Computed values

When hydrogen at an interstitial site in beta-trilithium phosphate (Pmn2<sub>1</sub>, no. 31) is calculated with r²SCAN with HSE06 band edges, the (1-/1+) charge transition level above the VBM is 4.83 eV and the (1-/1+) charge transition level below the CBM is 3.18 eV.
We ran r2SCAN meta-GGA on the V<sub>3</sub>Al<sub>2</sub>C (110) surface (P4<sub>1</sub>32, no. 213) (terminated by 2 V over 2 Al) and found that its work function is 4.34 eV.